With r2SCAN, we obtain for Ba2LaNbO6 (space group Pn-3) a formation energy of -3.3 eV/atom.

With r2SCAN, we obtain for LiSr4Rh3H12 (space group Im-3m) a formation energy of -0.6 eV/atom.

With r2SCAN, we obtain for BaSrRuO4 (space group I4mm) a formation energy of -2.3 eV/atom.

Calculations on La2RhCu3 (space group Pmm2) with r2SCAN yield a formation energy of -0.3 eV/atom.

With r2SCAN, we obtain for La3Ni4P4 (space group Immm) a formation energy of -1.2 eV/atom.

Calculations on Sr4N2Cl5 (space group Immm) with r²SCAN+rVV10 yield a formation energy of -2.2 eV/atom.

Calculations on SrCa2Ag (space group P4mm) with r2SCAN yield a formation energy of -0.1 eV/atom.

With r²SCAN+rVV10, we obtain for C20H14BrClN2O2 (space group P-1) a formation energy of -0.1 eV/atom.

Calculations on Na6GaF12 (space group R-3) with r2SCAN yield a formation energy of -2.5 eV/atom.

With r2SCAN, we obtain for Y2Hf3Si4 (space group P21/c) a formation energy of -0.9 eV/atom.

Calculations on La3Au3Zn8 (space group C2/m) with r2SCAN yield a formation energy of -0.5 eV/atom.

Calculations on SrThV2O8 (space group I-4m2) with r2SCAN yield a formation energy of -3.2 eV/atom.

Calculations on ScTiIr2 (space group P4/mmm) with r2SCAN yield a formation energy of -1.0 eV/atom.

Calculations on Ti3MoRh2 (space group P4/mmm) with r2SCAN yield a formation energy of -0.6 eV/atom.

With r²SCAN+rVV10, we obtain for Tl2CdSiS4 (space group I-42m) a formation energy of -0.7 eV/atom.

With r²SCAN+rVV10, we obtain for K4Tc2OCl10 (space group I4/mmm) a formation energy of -1.8 eV/atom.

Calculations on NbCu3 (space group Pmmn) with r2SCAN yield a formation energy of 0.1 eV/atom.

Calculations on La4Bi2PTe (space group P2/m) with r²SCAN+rVV10 yield a formation energy of -1.6 eV/atom.

With r2SCAN, we obtain for Li6Zn3(BO3)4 (space group P-1) a formation energy of -2.3 eV/atom.

With r2SCAN, we obtain for La2IrAg (space group P2_1/m) a formation energy of -0.6 eV/atom.

With r²SCAN+rVV10, we obtain for Sr6BiSb2As (space group P21/c) a formation energy of -1.2 eV/atom.

Calculations on C36H28N2NiO2 (space group P-1) with r²SCAN+rVV10 yield a formation energy of -0.1 eV/atom.

With r2SCAN, we obtain for RbAg2AsO4 (space group I-42m) a formation energy of -1.1 eV/atom.

With r²SCAN+rVV10, we obtain for 4H-CdBr2 a formation energy of -1.0 eV/atom. In experiments on CdBr2 (R-3m), the formation enthalpy is -314.6 kJ/mol (298 K).

With r²SCAN+rVV10, we obtain for GdBi3O4Cl4 (space group Pmm2) a formation energy of -2.0 eV/atom.

Calculations on Y6Mg5Zn (space group Cmmm) with r2SCAN yield a formation energy of -0.1 eV/atom.

With r2SCAN, we obtain for HfZr2NiCu2In3 (space group Amm2) a formation energy of -0.4 eV/atom.

With r2SCAN, we obtain for NaBeSb (space group P6_3/mmc) a formation energy of -0.3 eV/atom.

With r2SCAN, we obtain for Hf4Sb3 (space group I-43d) a formation energy of -0.5 eV/atom.

With r2SCAN, we obtain for MnAgZn2 (space group Fm-3m) a formation energy of 0.0 eV/atom.

Calculations on LaCuAl4 (space group Cmcm) with r2SCAN yield a formation energy of -0.4 eV/atom.

With r2SCAN, we obtain for NiPd3Cu12 (space group P4/mmm) a formation energy of -0.1 eV/atom.